We ran r²SCAN on the (102) face of cadmium beryllium telluride (CdBe3Te4) (I-42m) and found that its surface energy is 0.34 J m-2.
When rubidium calcium niobium oxide (Rb3Ca2NbO6) (C2/m) is calculated with HSEsol, the E_form is -2.48 eV/atom.
We ran r²SCAN on the (010) face of ruthenium iridium oxide (RuIr3O8) (Immm) and found that its surface energy is 1.69 J m-2.
We ran HSE on Hf2NO5Ta (Pca21) and found that its atomic volume is 12.0 Å³/atom.